Q: What does PET-MAD-S 1.6 (machine-learned potential) give for Ta2MoGa [Fm-3m, No. 225] (on the lattice of Ta2MoHg)?
A: The lowest optical phonon frequency at Γ (imaginary shown as negative) is 73.22 cm-1.

Q: What does LDA give for In4Te2SeS [Pm] (remark: doubtful: the gap is so narrow that the bands may be inverted)?
A: The m_e* is 0.06 mₑ.